| crystal | space group | case | functional | log₁₀ O tracer diffusivity (or upper bound) in the defect-free crystal at 1200 K from MD with a DFT-corrected potential [cm²/s] | log10 partial ionic conductivity of oxygen at 1200 K with no defects introduced (DFT-corrected force-field MD, value or upper bound) [S/cm] |
|---|---|---|---|---|---|
| BaFeO2 | P42/mmc | element: O, temperature: 1200, vacancies: 0 | PET-OMat corrected by r2SCAN+U, by classical dynamics | -5.69 | -0.13 |